First-principles data

| compound | symmetry | case | theory | remark | result |
|---|---|---|---|---|---|
| InSbS | Cm | - | r2SCAN+D3(BJ) | - | harmonic average of the effective mass of holes over crystal directions 0.498 m0 |
| AuPd$_3$Mg$_4$ | R-3m | neutral magnesium vacancy (14-fold site), 32-atom supercell | r2SCAN | - | mean radial shift ⟨Δr⟩ of the defect's first neighbours (negative if inward) -0.028 angstrom; largest displacement magnitude among host-lattice atoms 0.072 angstrom |
| RbKN6 | I422 | - | GW (G0W0 from r2SCAN) | - | calculated E$_g$ 7.28 eV |
| Sc5ZrRh6 | Cmmm | (010) surface, 13.5 Å film | r2SCAN | - | calculated E$_g$ 0.00 eV |
| KAgCO3 | Ibca | N substituting for O (4-fold site), 1 in 12 | r2SCAN+D3(BJ)-ATM | doubtful | calculated maximum gap around the Fermi energy 1.442 eV |
| CsCl-type AlY (110) | - | film thickness 5.0 Å | r2SCAN+rVV10 | - | work function Φ 3.18 eV |
| Ru$_5$VTa$_2$ | Pbam | neutral vanadium vacancy, 32-atom supercell | r2SCAN | - | mean radial shift ⟨Δr⟩ of the defect's first neighbours (negative if inward) -0.032 angstrom; largest displacement magnitude among host-lattice atoms 0.086 angstrom |
| AuLaSi | P-6m2 | substitutional strontium on the lanthanum site, substitution level 1/8 | r2SCAN | - | a 4.327 angstrom; c lattice constant 4.352 angstrom; average nearest-neighbor distance at the 12-coordinate dopant site 3.333 angstrom; volumetric strain based on volume per atom 0.574 % |